{"formula": "low-density non-crystalline InGaZnO4 (mass density 5.24 g/cm³)", "case": "O atom (bonded to 2 In and 1 Ga at 1.82 to 2.13 Å), defect-free, quenched sample 7", "xc": "r2SCAN meta-GGA", "remark": "such values missed their lab check; a learned potential made the glass", "oxygen-17 quadrupolar coupling C_Q [MHz]": 4.45, "EFG asymmetry parameter η": 0.71}